formula & symmetry & case & functional & remark & distance from the Cu atom to its nearest neighbour, P (charge 0) [Å] & displacement of the Cu atom from the lattice site (charge 0) [Å] \\
\hline
ordered Ga0.75Al0.25P & P-43m, No. 215 & Cu_Ga, ordered alloy & DFT (r2SCAN) & this charge state isn't settled & 2.27 & 0.08 \\